Simulation summary

Compound & Case & Method & Remark & Chlorine-lithium distance in the transition-state geometry, for the bond that forms [angstrom] & Boron-fluorine distance in the transition-state geometry, for the bond that forms [angstrom] & Interatomic B-Cl distance in the activated complex (bond cleaved by the reaction) [angstrom] & F–Li separation at the saddle point (shortest of 5 bonds broken in the reaction) [angstrom] & Length of the longest of 5 scissile F-Li bonds in the transition-state geometry [angstrom] & Lower bound for the TS imaginary mode (magnitude) [cm^-1] \\
\hline
LiF(100) surface & ligand transfer F* + BFCl2 → Cl* + BF2Cl, which hands Cl to a top Li atom (originally bonded to 5 F), periodic surface cell, 1.18 nm² in area & r2SCAN+rVV10 & the saddle covers only a later part of the step & 3.16 & 1.39 & 1.92 & 1.91 & 4.60 & 57 \\